Calculations on ordered Mg0.5Hg0.5S0.25Se0.75 in P3m1 with rVV10 yield a V/N of 28.1 Å³/atom.